Computed values

trigonal AlCuRh (P3m1, trigonal) by MACE-MPA-0 (machine-learned potential) => G_VRH 55.07 GPa, Young's modulus (Voigt–Reuss–Hill average) 145.7 GPa, second-order elastic constant C11 208.4 GPa, second-order elastic constant C12 90.09 GPa, second-order elastic constant C13 94.81 GPa, second-order elastic constant C33 265.5 GPa
In2AlN3 (I-4m2) by PET-OMat-S (machine-learned potential) => G_VRH 69.35 GPa, Young's modulus (Voigt–Reuss–Hill average) 178.4 GPa, second-order elastic constant C11 256.0 GPa, second-order elastic constant C12 51.99 GPa, second-order elastic constant C13 112.7 GPa, second-order elastic constant C33 187.5 GPa
rhombohedral ordered CsCdI1.5Br1.5 (R-3m, rhombohedral) by PBEsol => G_VRH 11.66 GPa, Young's modulus (Voigt–Reuss–Hill average) 30.39 GPa, second-order elastic constant C11 40.81 GPa, second-order elastic constant C12 17.72 GPa, second-order elastic constant C13 18.94 GPa, second-order elastic constant C33 38.30 GPa
hexagonal AgMgY (P-62m, hexagonal), keeping the YAgGe lattice by PET-MAD-S 1.6 (machine-learned potential) => G_VRH 23.97 GPa, Young's modulus (Voigt–Reuss–Hill average) 65.67 GPa, second-order elastic constant C11 108.0 GPa, second-order elastic constant C12 66.70 GPa, second-order elastic constant C13 78.20 GPa, second-order elastic constant C33 94.24 GPa
orthorhombic In3P2Sb (Imm2, orthorhombic) by PBEsol => G_VRH 27.59 GPa, Young's modulus (Voigt–Reuss–Hill average) 71.25 GPa, ν (Hill average) 0.291, Vickers hardness predicted by an empirical model 4.166 GPa, polycrystalline longitudinal sound velocity 4.249 km/s, polycrystalline shear wave velocity 2.305 km/s
cubic Cl6CuK2P (Fm-3m, cubic) by rev-vdW-DF2 => G_VRH 16.15 GPa, Young's modulus (Voigt–Reuss–Hill average) 42.49 GPa, second-order elastic constant C11 58.01 GPa, second-order elastic constant C12 28.57 GPa, second-order elastic constant C44 17.18 GPa, ν (Hill average) 0.316
Hf2N2S (P63/mmc) by PBE => G_VRH 72.05 GPa, Young's modulus (Voigt–Reuss–Hill average) 189.4 GPa, second-order elastic constant C11 281.8 GPa, second-order elastic constant C12 159.8 GPa, second-order elastic constant C13 99.23 GPa
hexagonal PSbScV (P63mc, hexagonal) by PET-MAD-S 1.6 (machine-learned potential) => G_VRH 69.17 GPa, Young's modulus (Voigt–Reuss–Hill average) 168.9 GPa, second-order elastic constant C11 170.2 GPa, second-order elastic constant C12 52.30 GPa, second-order elastic constant C13 72.70 GPa, second-order elastic constant C33 175.6 GPa